* RhZnSb in F-43m, Bi substituting for Sb, 1 in 8: HSE DOS within ~0.4 eV of E_F 0.436 states/eV per atom
* YRuP in P-62m, #189, neutral P monovacancy (VP) (next to 3 Ru and 6 Y), simulation box of 27 atoms: r²SCAN DOS within ~0.4 eV of E_F 0.445 states/eV per atom
* IrCo3Ag3Cu in P-4m2, #115: r²SCAN DOS within ~0.4 eV of E_F 0.682 states/eV per atom, spin polarization around the Fermi energy -61.74 %, maximum site-projected spin moment 2.094 μ_B
* Cr3Al in Pm-3n, #223, In incorporated on the Al sublattice (InAl), In doping level: 25%: GGA-PBEsol DOS within ~0.4 eV of E_F 0.715 states/eV per atom